DFT results

* WVS2Te2 in No. 156, iodine substitutional on tellurium (I_{Te}) (next to 3 V), 1 in 8: PBE+D3(BJ) (remark: doubtful) density of states within about 0.4 eV of the Fermi energy 0.344 states/eV per atom, spin polarization ratio near the Fermi energy -21.62 %
* hexagonal InN, carbon substitutional on nitrogen, with 25% carbon: revPBE theoretical HOMO-LUMO energy gap ΔE$_{HL}$ 0.000 eV
* Cs$_2$Al$_2$As$_2$O$_7$ in Imm2, #44: PBEsol E$_{form}$ -2.19 eV per atom
* La2OSeS in Pmn21: PBE (remark: doubtful: it includes the strain energy of another functional's geometry) ΔH$_{mix}$ relative to La$_2$OS$_2$ (Pnma) and La$_2$OSe$_2$ (Pnma) -4.215 meV per atom
* CdSnIBr$_3$ in Cm, #8: LDA (remark: doubtful: it includes the strain energy of another functional's geometry) E$_{form}$ -0.99 eV per atom
* ScAl5N6 in R3, S substituting for N (site 4 of 4), 1 in 12: r2SCAN (remark: doubtful: the moment doesn't fit the electron count, so bands are partly filled on this k-mesh) theoretical widest gap in the density of states around E$_F$ 3.946 eV, theoretical HOMO-LUMO energy gap ΔE$_{HL}$ 0.000 eV
* monoclinic Ga$_2$O$_3$, fluorine substitutional on oxygen (site 1 of 3), 1-in-18 replacement: PBE substitution energy 0.88 eV
* ordered Mg$_{0.5}$Hg$_{0.5}$Se$_{0.5}$Te$_{0.5}$ in P3m1, #156, (11$\bar{2}$0) surface plane, 4.4 Å thick film: HSEsol E$_{vac}$ − E$_{CBM}$ 3.54 eV
* Pb$_3$ZrTi$_2$O$_9$ (lead zirconium titanium oxide) in P4mm, #99, gallium substitutional on lead (site 2 of 3), 1-in-6 replacement: PBE (remark: doubtful) total spin moment m$_s$ of the cell 0.376 Bohr magnetons, highest spin moment of any atom 0.144 Bohr magnetons
* rock-salt RbCl in Fm$\bar{3}$m, #225, neutral chlorine interstitial, Rb-rich case, periodic cell with 32 atoms: AM05 (remark: doubtful: it includes the strain energy of another functional's geometry) formation enthalpy 5.81 eV
* LiInTe$_2$ (lithium indium telluride) in I4/mcm, #140: PBE directional harmonic mean hole mass ⟨1/m$_h$*⟩⁻¹ 0.432 m₀
* GeC$_7$ in P$\bar{4}$3m, #215, phosphorus substitutional on germanium, 1-in-8 replacement: LDA length of lattice vector a 3.811 Å, ⟨d⟩ from the doped site to its 4 NNs 1.719 Å, per-atom volume change ΔV/V$_0$ -0.704 %